Simulation summary

r2SCAN run on WC (P-6m2), WC prototype, [10-11] tensile loading, all other stresses zero finished: Young's modulus (at small strain) = 682 GPa
HSE06 run on o-HfO2 (Pca21), In_Hf, charge 0, spin 1/2, about C1 symmetry, nucleus: O with 3 Hf at 2.10 to 2.22 Å and 1 O at 2.32 Å, 2.32 Å from the atom with the most spin (remark: a lower, rearranged state exists; the electron may be partly the host's own) finished: net p spin on the atom (in its PAW sphere) = 0.346 electrons
LAK with a full core hole on r2SCAN geometries run on amorphous In-Zn oxide (In:Zn = 5:1), O atom (neighbours In at 2.09 Å (which has 4 O), In at 2.13 Å (4 O), In at 2.26 Å (6 O), In at 2.34 Å (6 O); 2.61 Å from the defect) at an O vacancy (charge +2; the missing O was bonded to 3 In and 1 Zn; nearest metals Zn at 2.5 Å, In at 2.6 Å, In at 2.7 Å, In at 2.7 Å and In at 3.0 Å), 1 eV broadening, energy scale calibrated to ZnO's measured peak (remark: not checked against measurements; a learned potential made the glass) finished: peak cross-section of the O K-edge absorption (1st of 2 peaks) = 1.02 Mb, peak cross-section of the O K-edge absorption (2nd of 2 peaks) = 0.75 Mb
r2SCAN run on amorphous In-Ga-O with In:Ga = 1:1, In atom (neighbours O at 2.09, 2.12, 2.19 and 2.21 Å; H at 1.86 Å; nearest metal In at 3.33 Å; 1.86 Å from the defect) at an O vacancy holding one H (charge -1; as H on metal; the missing O was bonded to 4 In; nearest metals In at 2.0 Å, In at 2.1 Å, In at 2.3 Å, In at 2.4 Å and In at 3.8 Å) (remark: not checked against measurements; a learned potential made the glass; it may ionize in a larger cell; metals trap two of the electrons, and in HSE06 such forms are almost never as stable as charge +1; without the cell's charged background, about 0.2 eV higher per unit of positive charge; with the core hole its sign may differ) finished: initial-state In 1s binding-energy shift (relative to its element's mean in the defect-free film) = 0.17 eV, initial-state In 1s binding-energy shift (relative to the same atom without the defect) = 0.36 eV
HSE06 run on cubic diamond (C), Ag_C, charge 0, spin 3/2, about Td symmetry, nucleus: C with 4 C at 1.49 to 1.56 Å, 2.58 Å from the atom with the most spin, mean of 12 alike finished: principal ¹³C hyperfine value (smallest in size) = -4.25 MHz, principal ¹³C hyperfine value (middle in size) = -5.47 MHz, principal ¹³C hyperfine value (largest in size) = -6.36 MHz, core-polarization part of the isotropic ¹³C hyperfine coupling = 0.45 MHz
PBEsol ΔSCF on r2SCAN+rVV10 geometries run on α-quartz SiO2(10-10) with 7.6 vicinal OH/nm², surface O atom (bonded to H and Si, and to Ga of the adsorbate; donating an H bond to O; level with the adsorbate-free surface's top heavy atom) beside intact adsorbed GaMe3, surface coverage 0.76 nm⁻² (remark: its lab check passed, but had no case like this) finished: core-level O 1s binding energy (from the vacuum level of the adsorbate-free surface, calibrated to one measured line) = 538.37 eV, core-level O 1s binding-energy shift (relative to the substrate's own line) = 0.29 eV
HSE06 run on monoclinic ZrO2 (P21/c), Cd_Zr, net spin moment: 1 μB for charge +1, 0 μB for charge 0 (remark: the same atoms are lower as another defect; such energies were too low in their lab check) finished: vertical emission energy if radiative (electron capture at charge +1) = 3.33 eV
HSE06 run on N_O in an amorphous HfO2/amorphous SiO2 stack between TiN(001) electrodes with 1.7 excess O per nm², 9.2 Å from the electrode's outer plane at interface 2 (with the amorphous SiO2) and 1.6 Å from the boundary between the oxides, in the amorphous SiO2, at a site bonded to 2 Si, 8.6×10¹³ per cm² (remark: one site in one model) finished: charge state at the electrode's Fermi level = -1 e, number of Bader electrons that the electrode gains from the defect = -0.45, length of the N atom's shortest bond, to Si = 1.680 Å, Bader charge of the N atom = -2.25 e